First-principles data

Pt3Sn(111) on HfO2(001) (tetragonal zirconia structure) by r2SCAN+rVV10 => interfacial separation 2.09 Å
Im-3m Nb(110) on R3c LiTaO3(11-20) by r2SCAN+rVV10 with HSE06 band edges (remark: this method failed a lab check: a barrier's change between two metals on one substrate) => E<sub>c</sub> − E<sub>F</sub> at the interface 0.90 eV, E<sub>F</sub> − E<sub>v</sub> at the interface 4.35 eV
crystalline NbScN<sub>2</sub> deposited on Al<sub>2</sub>O<sub>3</sub>, with 2 interfacial O atoms per nm² by r2SCAN with HSE06 band edges (remark: a learned potential made the glass; doubtful) => E<sub>F</sub> − E<sub>v</sub> at the interface 3.886 eV
tetragonal Ca<sub>4</sub>Bi<sub>2</sub>O (001) on top of cubic GaN (110) by r2SCAN+rVV10 with HSE06 band edges => valence band offset of Ca<sub>4</sub>Bi<sub>2</sub>O with respect to GaN 2.69 eV, conduction band offset of Ca<sub>4</sub>Bi<sub>2</sub>O with respect to GaN 0.61 eV
C2/m HgCdO2(11-1) on P21/c SrNb2O6(011) by r2SCAN+rVV10 => W<sub>sep</sub> 0.76 J/m², shortest interatomic distance across the interface 2.12 Å, interface dipole potential step ΔV 0.31 eV
Ni (111)–C49-type TiSi<sub>2</sub> (001) interface by r2SCAN+rVV10 => interfacial separation 1.85 Å
substitutional Te on the Ge site at the GeO<sub>2</sub>/Ge(001) interface, 1.55×10¹⁴ atoms/cm² by DFT-r2SCAN (remark: energies inside the oxide are probably several eV too high; a lone dopant may differ; an idealized interface; this method failed its lab check) => dopant energy on the Ge sublattice deep inside GeO<sub>2</sub>, relative to the primary interface site 2.35 eV, dopant energy on the O sublattice deep inside GeO<sub>2</sub>, relative to the primary interface site -0.20 eV
orthorhombic CuSbS<sub>2</sub> (001)/tetragonal Pb<sub>2</sub>ZrTiO<sub>6</sub> (110) [perovskite (100)] by r2SCAN+rVV10 => W<sub>sep</sub> 0.73 J/m², shortest interatomic distance across the interface 2.11 Å, interface dipole potential step ΔV 0.49 eV
S substituting for N at the Pt(311)/GaN(10-10) interface, 2.02×10¹⁴ atoms/cm² by DFT-r2SCAN (remark: a lone dopant may differ; an idealized interface; this method failed its lab check on Si and Ge) => dopant energy on the N sublattice deep inside GaN, relative to the primary interface site 2.64 eV, ΔE (replacing N in GaN atomic layer 6, with respect to the main interface site) 2.15 eV, energy relative to the main interface site (N site, third atomic layer of GaN) 0.98 eV, solute energy relative to the main interface site (substituted for N, second atomic layer on the GaN side) 0.89 eV, relative energy when substituting for N in the first GaN atomic layer (main interface site = 0) 0.00 eV
stack of two SnBi<sub>2</sub>Te<sub>4</sub> monolayers by r2SCAN+rVV10 (remark: this method failed a lab check: work of separation) => work of separation W<sub>sep</sub> 0.309 J/m²
TaC on top of AlGaN<sub>2</sub> (10-10) by DFT-r2SCAN => interfacial energy 1.53 J/m²
P-3m1 SrZn2As2(0001) on R-3c Ga2O3(0001) by r2SCAN+rVV10 with HSE06 band edges => valence band offset of SrZn<sub>2</sub>As<sub>2</sub> with respect to Ga<sub>2</sub>O<sub>3</sub> 3.05 eV, conduction band offset of SrZn<sub>2</sub>As<sub>2</sub> with respect to Ga<sub>2</sub>O<sub>3</sub> -0.50 eV
P41212 SiO2(101) on P63/mmc WSe2(0001) by r2SCAN+rVV10 => W<sub>sep</sub> 0.34 J/m², shortest interatomic distance across the interface 2.66 Å, interface dipole potential step ΔV 2.05 eV
tetragonal Ba<sub>2</sub>CaWO<sub>6</sub> (110) covered by cubic TiC (100) by r2SCAN+rVV10 with HSE06 band edges (remark: this method failed a lab check: a barrier's change between two metals on one substrate) => E<sub>c</sub> − E<sub>F</sub> at the interface 1.45 eV, E<sub>F</sub> − E<sub>v</sub> at the interface 2.80 eV
monoclinic TaSb<sub>2</sub> (20-1)/cubic TbZn (110) by r2SCAN+rVV10 => W<sub>sep</sub> 2.19 J/m², shortest interatomic distance across the interface 2.88 Å, interfacial contact potential 1.22 eV
Ni<sub>3</sub>Ge on top of β-Ga<sub>2</sub>O<sub>3</sub> (010) by r2SCAN with HSE06 band edges (remark: this method failed its lab check) => E<sub>c</sub> − E<sub>F</sub> at the interface 1.06 eV, E<sub>F</sub> − E<sub>v</sub> at the interface 3.13 eV